First-principles data

CuAl3 (space group No. 65) was studied in PBE, where its cell volume per atom equals 15.1 A^3/atom.
NaInSe2 (space group No. 166) (biaxially strained by +1.2% in the (0001) plane) was studied in HSE06@PBE, where its calculated E_g^dir equals 2.058 eV.